Computed values

- La2YScO6 in Pm, neutral O vacancy (site 3 of 6), 30-atom cell, from the pure elements: LDA (remark: doubtful: it includes the strain energy of another functional's geometry) E$_f$ 6.5 eV